Simulation summary

Formula  Space group  Case  Theory  γ_surf [J/m²]
MgCu3  No. 221  (221) slab  DFT-r2SCAN  1.3